Simulation summary

| Formula | Symmetry | Theory | Result |
|---|---|---|---|
| PbSn3O8 | Cmmm | r2SCAN+rVV10 | formation energy -1.71 eV per atom |
| Mn3Pd2Ge4 | Pm | r²SCAN | calculated band gap 0.00 eV |